Formula & Space group & Case & Functional & Lowest optical phonon at the zone centre (negative if imaginary) [cm⁻¹] \\
\hline
ordered AlP$_{0.5}$Sb$_{0.5}$ & R3m & -0.8% biaxial strain parallel to (11-20) & DFT-PBEsol & 66.46 \\